Computed values

GaMg3N (Pm-3m) by r²SCAN → volume 15.4 Å³ per atom
Be2PtTa2 (221) surface (P4/mbm) by r²SCAN → surface energy 3.11 J/m²